Relaxed structures from a DFT study of an Al vacancy near the interface of Si3N4 on the polar faces of Al0.25Ga0.75N

They can include metastable forms and reference structures, such as a clean host or a free molecule. Learned potentials proposed many of the starting structures, and made any amorphous part.

A periodic cell (Al19Ga55H21N146Si50, charge -1), relaxed in r2SCAN:
291
Lattice="11.4786 0 0 -0.4415 11.4701 0 -0.3003 -0.2072 23.7841" pbc="T T T"
H 7.284 10.334 0.004
N 10.2 1.193 0.47
N 0.042 6.624 0.534
N 9.173 4.402 0.68
N 6.989 1.972 0.771
N 3.833 2.706 0.833
N 0.749 3.515 0.837
N 6.092 5.016 0.765
N 2.13 8.891 0.826
N 10.562 9.673 0.807
N 4.304 11.071 0.773
N 1.639 0.414 0.929
N 3.102 5.793 0.913
N 8.309 7.362 0.911
N 5.243 8.036 0.897
N 7.474 10.422 0.991
Ga 8.737 2.492 1.253
Ga 10.142 7.853 1.342
Al 9.253 10.96 1.318
Ga 6.538 0.27 1.431
Ga 3.365 0.884 1.447
Al 0.404 1.675 1.36
Ga 5.691 3.179 1.409
Ga 10.951 4.867 1.406
Al 4.764 6.263 1.443
Ga 1.794 7.042 1.368
Al 0.841 10.178 1.401
Ga 2.581 4.088 1.462
Ga 7.835 5.568 1.454
Ga 6.99 8.63 1.528
Ga 3.903 9.324 1.51
N 9.233 10.934 3.228
N 0.361 1.747 3.268
N 8.79 2.51 3.251
N 10.964 4.839 3.311
N 4.815 6.311 3.347
N 1.741 7.092 3.342
N 10.11 7.837 3.293
N 0.862 10.079 3.297
N 6.53 0.197 3.362
N 3.488 0.942 3.376
N 5.663 3.309 3.359
N 2.578 4.049 3.4
N 7.822 5.544 3.371
N 6.958 8.614 3.423
N 3.897 9.31 3.425
Ga 1.689 0.433 3.933
Ga 10.1 1.235 3.945
Ga 6.995 1.997 3.946
Al 3.043 5.824 3.935
Ga 10.56 9.646 3.939
Ga 3.902 2.736 3.998
Ga 0.805 3.511 3.971
Ga 9.2 4.283 3.957
Al 6.08 5.053 3.983
Ga -0.022 6.606 4.002
Ga 8.329 7.347 3.987
Al 5.22 8.071 4.022
Al 2.137 8.845 4.011
Ga 7.454 10.427 3.97
Ga 4.343 11.114 4.083
N 5.367 7.959 5.83
N 1.912 8.771 5.826
N 1.69 0.459 5.897
N 10.103 1.228 5.897
N 7.023 1.972 5.909
N 3.882 2.767 5.936
N 0.772 3.534 5.925
N 9.252 4.297 5.904
N 6.109 5.007 5.864
N 2.993 5.835 5.852
N -0.046 6.52 5.946
N 8.366 7.354 5.917
N 10.515 9.66 5.884
N 7.429 10.456 5.92
N 4.434 11.361 5.942
Al 6.568 0.222 6.541
Ga 8.776 2.504 6.518
Ga 5.669 3.237 6.533
Ga 2.565 4.056 6.53
Al 10.977 4.787 6.528
Ga 7.867 5.561 6.491
Ga 4.769 6.324 6.522
Al 1.715 7.088 6.5
Ga 10.135 7.87 6.525
Ga 6.971 8.644 6.506
Ga 9.207 10.915 6.544
Ga 3.453 0.95 6.571
Ga 0.391 1.727 6.563
Ga 0.85 10.133 6.553
N 6.553 0.217 8.448
N 10.99 4.78 8.428
N 7.828 5.549 8.434
N 1.721 7.08 8.393
N 3.415 1.01 8.54
N 0.419 1.696 8.541
N 8.764 2.5 8.465
N 5.632 3.272 8.499
N 2.608 4.005 8.495
N 4.826 6.297 8.484
N 10.115 7.906 8.476
N 6.96 8.622 8.454
N 0.837 10.198 8.533
N 9.212 10.914 8.501
N 3.921 9.331 8.644
Ga 9.198 4.309 9.031
Al 6.107 5.024 9.045
Ga -0.038 6.595 9.029
Ga 8.322 7.357 9.008
Al 5.231 8.079 9.002
Ga 4.311 11.135 9.023
Ga 10.09 1.23 9.114
Ga 6.986 1.994 9.094
Al 3.897 2.755 9.104
Ga 0.842 3.511 9.136
Ga 3.023 5.815 9.092
Ga 2.147 8.855 9.085
Ga 7.428 10.4 9.083
Al 1.722 0.449 9.178
Ga 10.56 9.69 9.184
N 6.133 4.993 10.944
N 8.35 7.374 10.925
N 5.231 8.062 10.918
N 3.904 2.767 11.012
N 9.194 4.306 10.959
N 2.965 5.837 11.046
N -0.021 6.633 10.956
N 7.435 10.403 11.05
N 4.266 11.062 11.014
N 1.695 0.456 11.12
N 10.072 1.291 11.063
N 7.043 1.976 11.072
N 0.817 3.49 11.143
N 2.155 8.796 11.09
N 10.557 9.752 11.215
Ga 10.965 4.861 11.527
Al 3.923 9.255 11.534
Ga 6.471 0.159 11.58
Al 8.787 2.573 11.582
Ga 5.676 3.228 11.63
Ga 7.862 5.617 11.578
Ga 4.786 6.263 11.552
Ga 10.1 7.897 11.601
Ga 6.988 8.588 11.559
Ga 3.491 0.97 11.706
Al 0.352 1.705 11.663
Al 1.665 7.066 11.676
Ga 2.602 4.058 11.782
Ga 9.132 11.018 11.751
Ga 0.942 10.11 11.868
H 0.22 1.513 13.242
H 3.828 1.16 13.31
N 6.091 -0.016 13.412
N 8.937 2.94 13.391
N 10.788 5.196 13.459
N 8.07 5.767 13.499
N 5.003 6.103 13.455
N 9.989 7.814 13.499
N 6.977 8.279 13.453
N 4.051 8.682 13.54
N 1.39 7.143 13.554
N 5.569 3.144 13.724
N 2.946 4.268 13.663
N 9.011 -0.006 13.81
N 1.57 9.827 13.823
H -0.022 4.529 13.874
Si 9.141 4.561 13.935
H 4.257 9.626 13.908
H 6.541 3.384 13.954
Si 8.391 7.41 14.005
Si 5.48 7.617 14.033
Si -0.218 6.836 14.117
Si 4.551 4.65 14.209
H 0.432 2.646 14.292
Si 2.385 8.341 14.307
Si 5.553 1.323 14.41
H 9.31 10.967 14.357
Si 6.944 11.178 14.484
Si 8.817 1.714 14.566
N 0.542 3.378 15.009
N 7.229 1.378 15.129
Si 2.164 3.89 15.121
Si 0.887 10.595 15.114
N 1.512 0.798 15.379
N 10.661 10.639 15.538
N 9.191 4.316 15.605
N 3.358 2.727 15.71
N 8.458 7.851 15.716
N 4.639 0.446 15.767
N 10.076 1.828 15.774
N 5.68 7.649 15.751
N 6.58 10.171 15.79
N 4.702 4.826 15.944
N -0.389 6.786 15.872
Si 10.604 3.449 16.027
N 2.8 8.041 16.005
Si -0.116 0.801 16.135
Si 3.011 1.166 16.145
H 9.037 5.112 16.209
N 1.943 5.244 16.25
Si 7.027 8.581 16.291
Si 9.799 7.579 16.75
Si 4.364 7.921 16.744
Si 4.531 3.335 16.835
N 1.277 10.018 16.758
Si 5.257 10.856 16.773
H 6.405 2.045 16.908
Si 0.492 5.744 17.005
Si 3.438 5.385 17.052
Si -0.374 10.194 17.157
N 4.238 9.566 17.39
N 11.064 4.2 17.469
Si 2.502 9.155 17.451
N 5.689 2.353 17.574
H 6.806 6.039 17.69
N 2.585 1.343 17.793
N 10.293 8.909 17.797
N -0.156 0.311 17.864
N 9.393 6.428 17.944
N 6.848 0.114 18.029
N 4.049 6.693 17.951
N 7.077 8.758 18.007
N 3.488 3.995 18.054
H 2.025 0.608 18.199
N 0.6 6.737 18.444
H 8.744 2.128 18.493
Si 7.922 5.985 18.648
Si 7.365 10.351 18.733
Si 2.663 2.725 18.793
Si 10.054 3.878 18.908
Si 5.912 1.27 19.005
N 9.633 2.197 18.984
N 8.347 4.42 19.194
Si 10.562 6.503 19.227
N 2.101 8.839 19.19
Si 10.353 0.677 19.282
N 8.971 10.663 19.363
Si 10.103 9.288 19.5
Si 6.495 8.118 19.572
Si 4.269 6.271 19.673
N 4.971 -0.066 19.806
N 1.287 3.019 19.822
Si 1.599 7.259 19.796
N 10.922 4.968 19.933
N 3.8 2.299 19.984
N 5.419 4.897 20.014
N 2.559 5.851 20.129
N 7.493 6.855 20.101
N 4.888 7.916 20.125
N 6.391 2.471 20.225
N 9.896 7.762 20.172
N 6.633 9.748 20.171
Si 7.105 4.037 20.294
N 2.135 0.311 20.365
Si 1.713 10.055 20.435
Si 1.117 4.645 20.47
N -0.034 9.881 20.453
Si 4.887 3.366 20.61
Si 3.768 0.736 20.651
Si 4.776 9.733 20.656
Si 1.12 1.589 20.91
N 10.981 0.927 20.999
H -0.393 10.695 20.969
Si 8.691 7.365 21.323
N 0.701 7.359 21.415
H 0.16 8.224 21.376
N 3.133 9.871 21.527
Si 7.256 10.089 21.77
N 8.361 0.278 22.013
N 7.346 4.311 22.032
N 0.769 4.821 22.182
N 9.542 6.021 22.213
N 8.204 8.742 22.167
N 4.069 0.934 22.328
N 4.505 3.64 22.266
N 5.525 10.143 22.256
H 7.561 0.817 22.367
Si 9.802 1.249 22.383
N 1.664 2.288 22.395
N 10.105 3.03 22.377
H 5.471 6.127 22.39
Si -0.167 6.235 22.507
Si 8.954 4.397 22.693
Si 5.764 4.739 22.802
Si 4.047 10.821 22.814
Si 3.422 2.404 22.901
Si 0.366 3.343 22.901
H 1.916 8.664 23.59
H 10.196 9.437 23.568
H 7.957 7.3 23.684
H 4.963 7.894 23.661

A periodic cell (Al19Ga55H21N146Si50, net moment 1 μB), relaxed in r2SCAN:
291
Lattice="11.4786 0 0 -0.4415 11.4701 0 -0.3003 -0.2072 23.7841" pbc="T T T"
H 7.418 10.137 0.042
N 10.226 1.177 0.471
N 0.072 6.613 0.537
N 9.202 4.388 0.679
N 7.026 1.948 0.766
N 3.857 2.688 0.834
N 0.778 3.504 0.835
N 6.115 5.003 0.788
N 10.606 9.656 0.813
N 4.326 11.045 0.783
N 1.669 0.392 0.919
N 2.178 8.874 0.854
N 3.148 5.781 0.979
N 8.331 7.36 0.952
N 5.284 8.015 0.957
N 7.516 10.363 1.023
Ga 8.775 2.47 1.24
Al 0.442 1.653 1.347
Ga 10.181 7.839 1.338
Al 9.295 10.937 1.32
Ga 6.58 0.231 1.384
Ga 3.386 0.865 1.437
Ga 5.718 3.148 1.39
Ga 10.983 4.854 1.403
Ga 7.869 5.548 1.444
Ga 1.826 7.028 1.379
Al 0.884 10.164 1.411
Ga 2.611 4.069 1.462
Al 4.803 6.253 1.506
Ga 3.946 9.296 1.549
Ga 7.005 8.593 1.633
N 8.831 2.476 3.247
N 9.284 10.906 3.233
N 6.571 0.164 3.339
N 0.404 1.719 3.266
N 5.699 3.269 3.346
N 11.008 4.814 3.312
N 10.164 7.814 3.291
N 0.91 10.055 3.31
N 3.525 0.915 3.378
N 2.615 4.011 3.405
N 7.874 5.506 3.361
N 4.871 6.309 3.442
N 1.779 7.08 3.357
N 6.978 8.573 3.543
N 3.953 9.275 3.482
Ga 1.726 0.404 3.936
Ga 10.147 1.209 3.939
Ga 7.038 1.963 3.919
Ga 9.25 4.245 3.946
Al 3.067 5.791 3.913
Ga 10.613 9.62 3.946
Ga 3.939 2.707 3.99
Ga 0.843 3.479 3.965
Al 6.143 4.999 3.958
Ga 0.028 6.577 4.005
Ga 8.406 7.293 3.964
Ga 7.511 10.421 3.958
Ga 4.381 11.093 4.019
Al 2.172 8.827 4.051
Al 5.239 8.06 4.214
N 6.199 4.913 5.828
N 3.018 5.775 5.832
N 1.733 0.418 5.915
N 10.152 1.197 5.895
N 7.058 1.901 5.9
N 3.933 2.707 5.941
N 0.812 3.488 5.923
N 9.309 4.245 5.896
N 8.481 7.275 5.886
N 2.05 8.768 5.868
N 10.58 9.627 5.897
N 7.503 10.442 5.907
N 4.479 11.35 5.916
N 0.035 6.482 5.953
N 5.376 7.973 6.132
Ga 4.814 6.117 6.413
Ga 7.198 8.607 6.407
Ga 8.82 2.461 6.51
Ga 5.723 3.169 6.531
Ga 2.592 3.998 6.519
Al 11.031 4.753 6.522
Ga 7.937 5.503 6.475
Al 1.786 7.084 6.493
Ga 10.229 7.83 6.523
Ga 9.289 10.891 6.543
Al 6.649 0.172 6.559
Ga 3.466 0.922 6.6
Ga 0.432 1.69 6.569
Ga 0.928 10.074 6.569
Al 5.324 7.999 8.13
N 11.03 4.751 8.425
N 7.867 5.516 8.411
N 4.857 6.193 8.383
N 1.788 7.065 8.399
N 7.086 8.604 8.36
N 6.573 0.154 8.458
N 8.795 2.462 8.458
N 5.671 3.225 8.496
N 2.643 3.944 8.484
N 10.175 7.878 8.473
N 9.28 10.887 8.499
N 3.493 0.902 8.568
N 0.47 1.651 8.55
N 0.967 10.129 8.575
Ga 9.231 4.28 9.021
Al 6.142 4.994 9.014
Ga 0.011 6.567 9.026
Ga 8.373 7.321 8.977
Ga 10.131 1.206 9.121
Ga 7.019 1.962 9.102
Al 3.937 2.707 9.11
Ga 0.872 3.478 9.14
Ga 3.065 5.768 9.053
Ga 7.489 10.364 9.063
Al 1.769 0.405 9.215
Ga 2.219 8.755 9.246
Ga 10.628 9.659 9.187
Ga 4.404 11.078 9.213
N 4.285 8.984 9.299
N 4.99 8.328 10.735
N 9.179 4.323 10.945
N 6.102 5.053 10.909
N 8.3 7.402 10.886
N 3.897 2.796 11.01
N 2.925 5.856 11.005
N -0.038 6.643 10.953
N 7.414 10.448 11.024
N 1.683 0.469 11.148
N 10.064 1.302 11.064
N 7.036 2.007 11.072
N 0.808 3.499 11.141
N 4.226 11.154 11.119
N 2.097 8.821 11.185
N 10.532 9.764 11.214
Ga 4.721 6.325 11.447
Ga 6.919 8.644 11.436
Ga 10.951 4.869 11.525
Ga 6.467 0.205 11.628
Al 8.784 2.592 11.582
Ga 5.666 3.27 11.627
Ga 7.839 5.64 11.559
Ga 10.068 7.907 11.582
Al 0.338 1.718 11.676
Al 1.633 7.07 11.708
Al 3.804 9.397 11.694
Ga 3.451 1.044 11.776
Ga 2.587 4.078 11.774
Ga 9.114 11.034 11.758
Ga 0.878 10.136 11.919
H 0.198 1.526 13.252
N 6.914 8.284 13.345
N 6.077 0.021 13.443
H 3.761 1.225 13.36
N 8.926 2.963 13.384
N 10.76 5.216 13.449
N 4.948 6.157 13.379
N 8.034 5.781 13.477
N 9.952 7.826 13.474
N 2.924 4.296 13.646
N 1.36 7.152 13.571
N 4.021 8.729 13.569
N 5.563 3.19 13.708
N 8.997 0.02 13.811
N 1.543 9.845 13.841
H 6.53 3.439 13.944
H -0.051 4.551 13.877
Si 9.117 4.585 13.928
Si 8.345 7.433 13.96
Si 5.446 7.645 14.007
H 4.235 9.645 14
Si -0.255 6.853 14.114
Si 4.526 4.697 14.175
H 0.418 2.668 14.29
Si 2.341 8.352 14.333
Si 5.557 1.367 14.438
H 9.298 10.997 14.361
Si 6.937 11.221 14.505
Si 8.814 1.749 14.571
N 0.528 3.409 14.997
N 7.23 1.422 15.147
Si 2.152 3.916 15.114
Si 0.873 10.624 15.132
N 1.502 0.825 15.387
N 10.646 10.667 15.541
N 9.175 4.341 15.596
N 3.354 2.754 15.697
N 5.659 7.675 15.72
N 8.424 7.876 15.676
N 4.633 0.475 15.773
N 10.071 1.857 15.774
N 6.566 10.192 15.786
N 4.68 4.864 15.912
N -0.419 6.809 15.863
Si 10.592 3.478 16.022
N 2.778 8.054 16.012
Si -0.126 0.827 16.145
Si 3.004 1.196 16.147
H 9.011 5.128 16.209
N 1.925 5.268 16.243
Si 7.005 8.602 16.287
Si 9.764 7.602 16.733
Si 4.351 7.939 16.737
Si 4.531 3.367 16.818
N 1.259 10.035 16.766
Si 5.245 10.878 16.779
H 6.415 2.083 16.915
Si 3.422 5.411 17.043
Si 0.474 5.771 16.999
Si -0.394 10.213 17.161
N 4.225 9.584 17.377
N 11.049 4.227 17.463
Si 2.488 9.174 17.458
N 5.686 2.388 17.569
H 6.786 6.05 17.697
N 2.583 1.369 17.793
N 10.262 8.929 17.786
N -0.165 0.332 17.867
N 9.37 6.451 17.932
N 4.048 6.711 17.942
N 6.837 0.133 18.026
N 3.488 4.019 18.041
N 7.062 8.773 18
H 2.023 0.634 18.198
N 0.584 6.764 18.434
H 8.725 2.15 18.525
Si 7.907 5.999 18.65
Si 7.355 10.37 18.732
Si 2.668 2.749 18.792
Si 10.047 3.896 18.908
Si 5.901 1.293 19.004
N 9.628 2.217 18.988
N 8.343 4.438 19.196
Si 10.546 6.523 19.217
N 2.098 8.851 19.189
Si 10.346 0.695 19.284
N 8.961 10.681 19.362
Si 10.09 9.302 19.496
Si 6.49 8.131 19.572
Si 4.263 6.284 19.669
N 4.969 -0.055 19.803
N 1.288 3.034 19.816
Si 1.589 7.272 19.791
N 10.917 4.99 19.927
N 3.803 2.312 19.984
N 5.413 4.912 20.022
N 2.55 5.864 20.114
N 7.486 6.868 20.104
N 4.881 7.929 20.119
N 6.392 2.487 20.226
N 9.884 7.777 20.172
N 6.631 9.76 20.17
Si 7.105 4.053 20.301
N 2.136 0.32 20.36
N -0.04 9.892 20.441
Si 1.708 10.065 20.434
Si 1.113 4.659 20.463
Si 4.889 3.38 20.618
Si 3.769 0.745 20.652
Si 4.77 9.74 20.654
Si 1.124 1.599 20.903
N 10.985 0.935 20.995
H -0.397 10.709 20.955
Si 8.684 7.376 21.332
N 0.697 7.37 21.411
H 0.152 8.232 21.374
N 3.127 9.873 21.527
Si 7.245 10.102 21.775
N 8.365 0.284 22.025
N 7.352 4.32 22.04
N 0.775 4.827 22.178
N 9.547 6.032 22.223
N 8.19 8.75 22.181
N 4.073 0.929 22.332
N 4.515 3.641 22.278
N 5.521 10.143 22.255
H 7.571 0.825 22.392
Si 9.814 1.248 22.38
N 1.676 2.294 22.388
N 10.119 3.03 22.379
H 5.476 6.133 22.418
Si -0.158 6.24 22.504
Si 8.968 4.398 22.691
Si 5.77 4.743 22.818
Si 4.043 10.809 22.816
Si 3.43 2.4 22.901
Si 0.382 3.345 22.897
H 1.977 8.657 23.618
H 10.258 9.431 23.573
H 7.95 7.338 23.73
H 5.028 7.87 23.721

A periodic cell (Al19Ga55H21N146Si50, net moment 1 μB), relaxed in r2SCAN:
291
Lattice="11.4786 0 0 -0.4415 11.4701 0 -0.3003 -0.2072 23.7841" pbc="T T T"
H 7.297 10.241 0.003
N 10.182 1.17 0.477
N 0.028 6.587 0.535
N 9.164 4.369 0.685
N 6.98 1.94 0.788
N 3.827 2.672 0.837
N 0.744 3.485 0.841
N 6.087 4.969 0.779
N 2.097 8.84 0.795
N 10.542 9.639 0.8
N 4.288 11.03 0.775
N 1.612 0.38 0.914
N 3.095 5.745 0.914
N 8.297 7.317 0.911
N 5.244 7.974 0.877
N 7.463 10.373 0.989
Ga 8.731 2.459 1.256
Ga 10.133 7.814 1.332
Al 9.241 10.928 1.313
Ga 6.548 0.229 1.376
Ga 3.325 0.86 1.39
Al 0.387 1.644 1.354
Ga 5.678 3.14 1.422
Ga 10.94 4.831 1.408
Ga 1.78 6.984 1.365
Ga 3.877 9.228 1.419
Al 0.82 10.143 1.383
Ga 2.572 4.051 1.471
Ga 7.826 5.525 1.464
Al 4.752 6.205 1.45
Ga 6.981 8.578 1.53
N 9.205 10.896 3.227
N 0.344 1.703 3.272
N 8.754 2.455 3.273
N 10.949 4.787 3.317
N 1.73 7.035 3.335
N 10.1 7.79 3.283
N 0.84 10.039 3.277
N 6.506 0.135 3.374
N 3.468 0.882 3.387
N 5.645 3.244 3.381
N 2.576 3.979 3.419
N 7.81 5.491 3.379
N 4.811 6.253 3.352
N 6.949 8.567 3.423
N 3.874 9.217 3.37
Ga 4.309 11.015 3.677
Ga 1.65 0.378 3.928
Ga 10.08 1.192 3.949
Al 3.037 5.77 3.928
Ga 10.537 9.6 3.925
Ga 6.967 1.941 3.979
Ga 3.894 2.678 4.03
Ga 0.792 3.468 3.976
Ga 9.185 4.233 3.966
Al 6.07 4.997 3.996
Ga -0.031 6.56 4
Ga 8.327 7.293 3.981
Al 2.09 8.79 4.015
Ga 7.451 10.363 3.981
Al 5.225 8 4.05
N 2.998 5.768 5.844
N 5.358 7.94 5.841
N 1.92 8.758 5.807
N 1.668 0.415 5.897
N 10.074 1.189 5.902
N 0.768 3.492 5.93
N 9.228 4.223 5.912
N 6.101 4.921 5.875
N -0.041 6.473 5.942
N 8.389 7.292 5.906
N 10.473 9.631 5.866
N 7.4 10.399 5.929
N 6.911 1.792 5.955
N 3.886 2.585 5.977
Ga 8.722 2.434 6.528
Ga 2.568 3.995 6.531
Al 10.968 4.752 6.524
Ga 7.858 5.514 6.485
Ga 4.779 6.299 6.485
Al 1.729 7.082 6.453
Ga 10.144 7.832 6.507
Ga 6.989 8.56 6.467
Ga 0.812 10.072 6.501
Ga 9.191 10.878 6.548
Ga 0.362 1.702 6.57
Ga 5.651 3.172 6.571
Al 6.567 0.042 6.716
Ga 3.353 0.832 6.723
N 4.266 10.573 6.982
N 4.056 9.707 8.15
N 11.008 4.813 8.423
N 7.835 5.572 8.427
N 1.77 7.156 8.359
N 7.01 8.669 8.426
N 0.413 1.727 8.544
N 8.772 2.531 8.467
N 5.629 3.311 8.527
N 2.613 4.05 8.493
N 4.831 6.377 8.458
N 10.135 7.928 8.459
N 0.835 10.257 8.497
N 9.226 10.937 8.503
N 6.601 0.288 8.571
N 3.387 1.089 8.639
Al 5.263 8.191 8.858
Ga 9.214 4.344 9.027
Al 6.108 5.084 9.038
Ga -0.005 6.637 9.005
Ga 8.342 7.376 8.993
Ga 2.175 8.965 8.96
Ga 10.091 1.255 9.124
Ga 7.016 2.076 9.148
Ga 0.847 3.544 9.14
Ga 3.038 5.868 9.069
Ga 7.473 10.421 9.136
Al 1.69 0.492 9.22
Al 3.891 2.835 9.152
Ga 10.573 9.707 9.176
Ga 4.35 11.344 9.204
N 5.194 8.171 10.8
N 6.133 5.052 10.935
N -0.006 6.678 10.931
N 8.35 7.412 10.907
N 3.91 2.818 11.046
N 9.205 4.344 10.953
N 2.971 5.886 11.021
N 2.21 8.866 10.988
N 1.686 0.497 11.136
N 10.074 1.323 11.069
N 7.051 2.035 11.111
N 0.826 3.529 11.143
N 7.449 10.442 11.082
N 4.271 11.113 11.082
N 10.575 9.782 11.203
Ga 10.978 4.908 11.519
Ga 4.787 6.338 11.508
Ga 6.974 8.619 11.528
Ga 6.501 0.215 11.63
Al 8.804 2.616 11.597
Ga 7.87 5.653 11.572
Al 1.683 7.129 11.627
Ga 10.105 7.93 11.588
Al 3.934 9.309 11.583
Al 0.348 1.75 11.68
Ga 5.68 3.289 11.657
Ga 3.464 1.035 11.768
Ga 2.604 4.117 11.792
Ga 0.96 10.144 11.847
Ga 9.154 11.049 11.778
H 3.727 1.18 13.34
H 0.214 1.55 13.254
N 6.1 0.04 13.446
N 8.965 2.973 13.398
N 10.803 5.234 13.447
N 5.001 6.145 13.425
N 6.975 8.299 13.42
N 8.08 5.794 13.491
N 1.398 7.195 13.511
N 9.994 7.845 13.482
N 4.066 8.721 13.527
N 5.585 3.184 13.744
N 2.953 4.312 13.664
N 9.029 0.026 13.819
N 1.588 9.862 13.8
H -0.005 4.567 13.864
Si 9.16 4.597 13.935
H 4.272 9.659 13.915
H 6.554 3.439 13.969
Si 8.396 7.441 13.988
Si 5.491 7.644 14.026
Si -0.205 6.874 14.1
Si 4.555 4.697 14.206
H 0.444 2.674 14.288
Si 2.393 8.37 14.296
H 9.328 11.001 14.373
Si 5.611 1.378 14.464
Si 6.966 11.217 14.503
Si 8.849 1.751 14.576
N 0.554 3.412 14.998
Si 2.175 3.919 15.12
Si 0.899 10.622 15.099
N 7.27 1.42 15.161
N 1.528 0.822 15.377
N 10.673 10.665 15.526
N 9.211 4.348 15.602
N 3.372 2.757 15.706
N 5.689 7.675 15.739
N 8.464 7.878 15.699
N 4.662 0.484 15.778
N 10.102 1.856 15.781
N 6.592 10.195 15.791
N 4.706 4.862 15.942
N -0.378 6.814 15.857
Si 10.623 3.478 16.024
N 2.813 8.06 15.986
Si -0.095 0.823 16.14
Si 3.026 1.195 16.143
H 9.054 5.135 16.217
N 1.948 5.272 16.246
Si 7.036 8.604 16.288
Si 9.803 7.597 16.738
Si 4.372 7.94 16.737
N 1.284 10.028 16.739
Si 4.542 3.366 16.835
Si 5.265 10.876 16.779
H 6.431 2.089 16.93
Si 0.497 5.769 16.999
Si 3.439 5.41 17.053
Si -0.366 10.206 17.145
Si 2.507 9.171 17.443
N 4.243 9.584 17.382
N 11.076 4.223 17.468
N 5.699 2.387 17.582
H 6.808 6.046 17.682
N 2.593 1.365 17.789
N 10.297 8.924 17.787
N -0.142 0.32 17.862
N 9.394 6.442 17.93
N 4.051 6.718 17.948
N 6.851 0.131 18.032
N 7.081 8.773 18.003
N 3.492 4.018 18.053
H 2.031 0.629 18.19
N 0.6 6.755 18.44
H 8.754 2.14 18.488
Si 7.925 5.994 18.638
Si 7.369 10.366 18.731
Si 2.669 2.744 18.791
Si 10.061 3.89 18.904
Si 5.913 1.286 19.007
N 9.643 2.209 18.977
N 8.352 4.432 19.191
Si 10.562 6.515 19.219
N 2.103 8.85 19.182
Si 10.36 0.686 19.275
N 8.975 10.674 19.357
Si 10.106 9.297 19.492
Si 6.499 8.127 19.565
Si 4.269 6.282 19.673
N 4.975 -0.058 19.806
N 1.291 3.028 19.82
Si 1.599 7.27 19.793
N 10.924 4.982 19.93
N 3.803 2.307 19.983
N 5.419 4.907 20.022
N 2.56 5.863 20.127
N 7.493 6.861 20.093
N 4.892 7.926 20.123
N 6.395 2.48 20.23
N 9.893 7.771 20.167
N 6.634 9.757 20.166
Si 7.107 4.049 20.293
N 2.138 0.317 20.358
N -0.032 9.885 20.449
Si 1.712 10.062 20.427
Si 1.118 4.652 20.469
Si 3.769 0.743 20.647
Si 4.89 3.373 20.613
Si 4.777 9.736 20.648
Si 1.123 1.594 20.904
N 10.984 0.931 20.995
H -0.392 10.697 20.968
Si 8.688 7.369 21.319
N 0.696 7.36 21.419
H 0.151 8.222 21.38
N 3.131 9.867 21.521
Si 7.255 10.092 21.765
N 8.359 0.28 22.005
N 7.345 4.305 22.036
N 0.766 4.815 22.181
N 9.534 6.017 22.213
N 8.2 8.745 22.169
H 7.554 0.83 22.326
N 4.063 0.925 22.332
N 4.506 3.63 22.273
N 5.524 10.143 22.255
Si 9.801 1.245 22.374
N 1.668 2.287 22.392
N 10.106 3.022 22.382
H 5.477 6.113 22.419
Si -0.175 6.224 22.501
Si 8.951 4.387 22.695
Si 5.766 4.719 22.813
Si 4.037 10.806 22.8
Si 3.419 2.399 22.896
Si 0.369 3.335 22.901
H 4.987 7.798 23.64
H 1.851 8.595 23.557
H 10.162 9.402 23.561
H 7.942 7.239 23.683
